{"compound": "cubic NiPd", "space_group": "No. 221", "method": "DFT-PBEsol", "D(E) averaged from about 0.2 eV below to about 0.2 eV above EF [states/eV per atom]": 1.473, "mean magnitude of the group velocity on the Fermi surface [10⁵ m/s]": 2.837, "max. atomic spin moment ms [μB]": 0.805}
{"compound": "Al4SbAs3", "space_group": "P3m1", "method": "RPBE+D3", "remark": "without LO-TO splitting", "highest optical phonon frequency at Γ [cm^-1]": 375}
{"compound": "tetragonal HfZr₂TiO₈", "space_group": "No. 121", "system": "uniaxial strain ∥ [100]: +3%", "method": "mBJ", "harmonic average of the effective mass of holes over crystal directions [m₀]": 1.984}
{"compound": "trigonal InGa₂SbAs₂", "space_group": "No. 156", "method": "SevenNet-l3i5 (machine-learned potential)", "E_f [eV per atom]": -0.22}
{"compound": "monoclinic LaLuY₂O₆", "space_group": "No. 6", "system": "uniaxial strain ∥ [010]: -2%", "method": "DFT-r2SCAN", "remark": "doubtful", "harmonic average of the effective mass of holes over crystal directions [m₀]": 1.204}
{"compound": "SrZrPt2Bi2", "space_group": "R3m", "system": "+0.75% biaxial strain in the (0001) plane", "method": "DFT-PBEsol", "calculated VBM–CBM gap [eV]": 0.00}
{"compound": "TaWMo2S8", "space_group": "Pmm2", "method": "DFT-PBE", "remark": "doubtful: it includes the strain energy of another functional's geometry", "E_f [eV per atom]": -1.04}
{"compound": "hexagonal WAs", "space_group": "No. 186", "method": "WC", "remark": "doubtful", "mean magnitude of the group velocity on the Fermi surface [10⁵ m/s]": 3.513}
{"compound": "tetragonal MnFePt₆", "space_group": "No. 123", "method": "DFT (LDA)", "E_f [eV per atom]": -0.21}
{"compound": "ZB indium(III) arsenide", "system": "uniaxial strain ∥ [111]: -0.75%", "method": "DFT-PBE", "total energy per atom referenced to zero strain [meV atom⁻¹]": 0.374, "uniaxial stress σ (positive in tension) [GPa]": -0.558}
{"compound": "monoclinic In₃Al₃P₄As₂", "space_group": "No. 8", "method": "DFT-r2SCAN", "calculated smallest valence-to-conduction band gap at the same k-point [eV]": 1.865}
{"compound": "rhombohedral Ti₂Fe₄PbC", "space_group": "No. 166", "method": "DFT-PBEsol", "D(E) averaged from about 0.2 eV below to about 0.2 eV above EF [states/eV per atom]": 0.934, "spin polarization near the Fermi level [%]": -36.99, "max. atomic spin moment ms [μB]": 0.929}
{"compound": "rhombohedral ordered Si₀.₅Ge₀.₂₅Sn₀.₂₅", "space_group": "No. 160", "method": "DFT (LDA)", "mean atomic volume [Å^3/atom]": 23.9}
{"compound": "monoclinic ordered MoS₁.₅Se₀.₅", "space_group": "No. 11", "system": "uniaxial strain ∥ [010]: +1.5%", "method": "optB88-vdW", "calculated smallest valence-to-conduction band gap at the same k-point [eV]": 1.385}
{"compound": "tetragonal PdGa₂", "space_group": "No. 140", "method": "PET-MAD-S 1.6 (machine-learned potential)", "remark": "without LO-TO splitting", "highest optical phonon frequency at Γ [cm^-1]": 254}
{"compound": "tetragonal MnIr₆Ni₅", "space_group": "No. 123", "method": "DFT-PBE", "total magnetic moment per atom [μB per atom]": 0.09}
{"compound": "Al4TeSe2S", "space_group": "P3m1", "method": "DFT-r2SCAN", "remark": "doubtful: it includes the strain energy of another functional's geometry", "E_f [eV per atom]": -0.74}
{"compound": "KRuSn2O6", "space_group": "P4/mmm", "method": "CHGNet 0.3.0 (machine-learned potential)", "mean atomic volume [Å^3/atom]": 13.3}
{"compound": "orthorhombic CuTaS₃", "space_group": "No. 62", "system": "(001)-plane biaxial strain: -1.2%", "method": "DFT-PBEsol", "remark": "doubtful: the gap is so narrow that the bands may be inverted", "harmonic average of the effective mass of holes over crystal directions [m₀]": 1.190}
{"compound": "CuAu-ordered In₀.₅Ga₀.₅Sb", "method": "AM05", "remark": "doubtful", "stiffness matrix element C13 [GPa]": 32.15, "stiffness matrix element C33 [GPa]": 68.73, "stiffness matrix element C44 [GPa]": 30.86}
{"compound": "body-centered cubic potassium metal", "method": "DFT-PBEsol", "density ρ [g cm⁻³]": 0.925, "mean nearest-neighbour distance [Å]": 4.501, "cell parameter a [Å]": 5.198, "mean distance between the potassium site and the 8 closest atoms [Å]": 4.501, "lab value": "density 0.86 g/cm³ (cubic, 293 K), a = 5.33 Å (bcc)"}
{"compound": "cubic perovskite lead titanium oxide", "method": "B3LYP", "calculated smallest valence-to-conduction band gap at the same k-point [eV]": 3.104}
{"compound": "tetragonal W₂CrO₉", "space_group": "No. 123", "system": "with the lattice vectors of W₂MoO₉", "method": "DFT-PBEsol", "mean nearest-neighbour distance [Å]": 1.887, "mean distance between the chromium site and the 6 closest atoms [Å]": 1.877}
{"compound": "orthorhombic PtNiGe₂", "space_group": "No. 31", "system": "shear strain of +5.4% between the [010] and [001] directions", "method": "DFT-PBEsol", "mean nearest-neighbour distance [Å]": 2.409, "shortest Pt–neighbor distance in the first coordination shell [Å]": 2.377, "longest Pt–X distance (X = first-shell neighbor) [Å]": 2.934}